rev-vdW-DF2 on r2SCAN+rVV10 geometries run on amorphous SnO2, reaction Sn-O + CH3OH → Sn-OCH3 + H-O of one molecule with one Sn-O bond, at one 2.11 Å bond picked as typical, with the attacked Sn bonded to 6 O, and the leaving O to 3 Sn at angles of 104° and 104° to the bond (remark: the same calculation in r2SCAN+rVV10 missed its lab check on reaction energies; a learned potential made the glass; other bonds change too; the search is unsure in glasses with a metal; the molecule falls apart with no barrier; includes a lasting rearrangement of the glass) finished: reaction energy ΔE referenced to the isolated molecule and the bare glass, negative if favorable = 3.85 eV
r2SCAN+rVV10 run on otherwise H-covered Si(001)-2×1, reaction GeCl3* + H* → GeCl2* + HCl(g) (elimination from an adsorbed fragment; the group's Cl leaves with the other site's H) at the two atoms of one dimer (Si-GeCl3 and Si-H), 2.36 nm² cell (remark: not checked against measurements) finished: reaction energy to separated products at the most favourable site found = 2.08 eV
rev-vdW-DF2 run on HI* dissociation into H* and I* on CH2CHCH2-covered Mo(110) (CH2CHCH2 coverage 2.7 nm⁻²), 1.12 nm² surface supercell (remark: not checked against measurements) finished: ΔE_rxn (species adsorbed separately) = -2.44 eV
optB88-vdW//rev-vdW-DF2 run on the reaction Rh(CH2CHCH2)* + O* → Rh* + CH2CH(CH2)O* on Rh(100) (remark: this method puts whole depositions too far uphill) finished: ΔE_rxn (species adsorbed separately) = 0.51 eV
r2SCAN+rVV10 run on amorphous-phase GeSe, reaction Ge-Ge + H2S → Ge-SH + H-Ge of one molecule with one Ge-Ge bond, minimum over the sampled bonds of this type (remark: this method missed its lab check on reaction energies; a learned potential made the glass) finished: reaction energy ΔE referenced to the isolated molecule and the bare glass, negative if favorable = 0.40 eV
r2SCAN+rVV10 run on bare alpha-quartz SiO2 (0001) with bridging-oxygen (siloxane) termination, reaction SiH(NMe2)3 → SiH(NMe2)2* + NMe2* (dissociative adsorption), 1.44 nm² surface cell (remark: not checked against measurements; another bond may react more easily; may be largely strain) finished: reaction energy relative to the separated reactants = 2.94 eV
rev-vdW-DF2 on r2SCAN+rVV10 geometries run on amorphous-phase Nb2O5, reaction Nb-O + H2S → Nb-SH + H-O of one molecule with one Nb-O bond, minimum over the sampled bonds of this type (remark: the same calculation in r2SCAN+rVV10 missed its lab check on reaction energies; a learned potential made the glass; the search is unsure in glasses with a metal; the attacked bond doesn't fully break) finished: reaction energy ΔE referenced to the isolated molecule and the bare glass, negative if favorable = -0.54 eV
r2SCAN+rVV10//rev-vdW-DF2 run on Ni(CH2CHCH2)2* → Ni(CH2CHCH2)(CH2CHCH)* + H* on the Al-terminated NiAl(100) surface (remark: this method puts whole depositions too far uphill) finished: ΔE_rxn (species adsorbed separately) = -0.78 eV
r2SCAN+rVV10//rev-vdW-DF2 run on reaction Ru(Cp)* + H* → Ru* + CpH* on Al/Ru-terminated RuAl(110) (remark: this method puts whole depositions too far uphill; the slab's lower magnetic state isn't used) finished: ΔE_rxn (species adsorbed separately) = 1.42 eV
rev-vdW-DF2 run on dissociation of adsorbed BH into adsorbed B and H on Ir(100) (remark: not checked against measurements) finished: ΔE_rxn (species adsorbed separately) = -0.44 eV
r2SCAN+rVV10 run on otherwise bare Ge(001)-(2×1), reaction SiCl3* → SiCl2* + Cl* (decomposition of an adsorbed fragment; the group's Cl moves to a surface Ge atom that is bonded to its site, and its Si atom bonds to a surface Ge atom that is bonded to its site) at neighbouring atoms of two dimers in one row (Ge-SiCl3 and Ge-Cl), surface cell area 2.56 nm² (remark: not checked against measurements; a state with two lone dangling bonds may have a lower, spin-polarized form) finished: reaction energy, E(products) − E(reactants) = 0.40 eV
r2SCAN+rVV10//rev-vdW-DF2 run on scission of Zr(C2H4)F3* into ZrF3* and C2H4* on Al-terminated ZrAl3 (110) in the D0₂₃ (ZrAl3-type) structure (remark: this method puts whole depositions too far uphill) finished: ΔE_rxn (species adsorbed separately) = 0.70 eV
r2SCAN+rVV10//rev-vdW-DF2 run on surface reaction Hf(NH2)I_ads → HfI_ads + NH2_ads at the Hf/N-terminated (100) surface of HfN (remark: this method puts whole depositions too far uphill) finished: ΔE_rxn (species adsorbed separately) = 1.30 eV
r2SCAN+rVV10//rev-vdW-DF2 run on the reaction cyclo[CH(SiI)CHCHCHCH]* → (Cp)* + SiI* on Co/Si-terminated CoSi2(110) (remark: not checked against measurements) finished: ΔE_rxn (species adsorbed separately) = -0.47 eV
RPBE//rev-vdW-DF2 run on dissociation of adsorbed SiF2I into adsorbed SiF2 and I on Mo/Si-terminated tetragonal MoSi2(110) (remark: not checked against measurements) finished: ΔE_rxn (species adsorbed separately) = 0.10 eV
r2SCAN+rVV10//rev-vdW-DF2 run on dissociation of adsorbed CH3NCH into adsorbed CH2NCH and H on Pt(111) (remark: not checked against measurements) finished: ΔE_rxn (species adsorbed separately) = 0.15 eV
rev-vdW-DF2//r2SCAN+rVV10 run on β-Si3N4(0001) with NH2 and NH coverages of 6.0 and 6.0 nm⁻², etch step (*N)ZrF3 + HCl(g) → *NH + ZrClF3(g) (HCl breaking the last Zr-N back bond; once the site has reacted with 2 HF; Zr in place of the reacting Si atom; the site also has a dative bond to *NH2), 1.50 nm² supercell (remark: not checked against measurements) finished: ΔE (separated reactants → separated products) = 0.41 eV
rev-vdW-DF2 run on NiSi(010) surface step CH3CH(CH2)NCHCH(ad) → CH3C(CH2)NCHCH(ad) + H(ad) (Ni/Si-terminated, cell edges b < a < c) (remark: not checked against measurements) finished: ΔE_rxn (species adsorbed separately) = 0.22 eV
PBE0-D3(BJ) on r2SCAN+rVV10 geometries run on amorphous-phase Si4O5N2, reaction Si-N + H2 → Si-H + H-N of one molecule with one Si-N bond, at one Si–N bond (1.8 Å) chosen for its low-lying transition state, where the attacked Si has 3 N and 1 O neighbors and the leaving N has 3 Si, at 88° and 129° to the bond (remark: the same calculation in r2SCAN+rVV10 missed its lab check on reaction energies; a learned potential made the glass) finished: reaction energy ΔE referenced to the isolated molecule and the bare glass, negative if favorable = -0.24 eV
RPBE//rev-vdW-DF2 run on fragmentation of surface-bound SiI3OCH3 into CH3O and SiI3 adsorbates on ZrSi2(021) (Si as the terminating layer, unit cell edges c < a < b) (remark: not checked against measurements) finished: ΔE_rxn (species adsorbed separately) = -0.86 eV
RPBE//r2SCAN+rVV10 run on Ru(10-10) + 1.1 F nm⁻² (terrace), etch step *RuF3 + *F → RuF4(g) (the Ru is an adatom, and takes F from the terrace), surface unit cell of 0.92 nm² (remark: not checked against measurements; its electronic state is in doubt; r2SCAN+rVV10's magnetism here may be an artefact; the initial surface has a lower form) finished: ΔE_rxn before desorption of the products = -0.17 eV, reaction energy with the product kept adsorbed in its lowest-energy geometry found = -0.30 eV
rev-vdW-DF2 run on reaction Ni(CH3CH(CH2)CH3)Cl* → NiCl* + CH3CH(CH2)CH3* on Al-terminated Ni2Al3(10-11) (remark: this method puts whole depositions too far uphill) finished: ΔE_rxn (species adsorbed separately) = -0.33 eV
PBE0-D3(BJ) on r2SCAN+rVV10 geometries run on amorphous-phase InGaZnO4, reaction Zn-O + HBr → Zn-Br + H-O of one molecule with one Zn-O bond, for cleavage of one typical 1.98 Å bond between the Zn under attack (bound to 4 O) and the departing O (bound to 3 Zn and 1 In, at 86°, 109° and 114° to that bond) (remark: the same calculation in r2SCAN+rVV10 missed its lab check on reaction energies; a learned potential made the glass; other bonds change too; the search is unsure in glasses with a metal; the molecule falls apart with no barrier; the attacked bond doesn't fully break; includes a lasting rearrangement of the glass) finished: reaction energy ΔE referenced to the isolated molecule and the bare glass, negative if favorable = 0.93 eV